Compound & Space group & Theory & Calculated smallest valence-to-conduction band gap at the same k-point [eV] & experiment \\
\hline
zinc-blende CuCl & F-43m & GW (G0W0 from PBE) & 1.270 & band gap 3.3 eV \\